First-principles data

Calculations on Sn₄BiSb₃ (space group Pm3̄m, no. 221) with r2SCAN+rVV10 yield a L* value of 95, an a* of 0.00, a b* (CIELAB color) of -1 and a chroma (C*ab) of 1.